| crystal | symmetry | theory | result |
|---|---|---|---|
| Pb4CdSe2Te3 | R3m | DFT-r2SCAN | volumetric mass density 6.075 g/cm3; average nearest-neighbour interatomic distance 2.925 Å; a-axis lattice constant 4.399 Å; lattice constant c 72.52 Å; mean distance between the lead site and the 4 closest atoms 3.130 Å |
| Co2Ga3 | P-4c2 | DFT-PBEsol | volumetric mass density 8.214 g/cm3; average nearest-neighbour interatomic distance 2.297 Å; a-axis lattice constant 5.630 Å; lattice constant c 8.342 Å; average Ga-site bond length (first coordination sphere) 2.387 Å |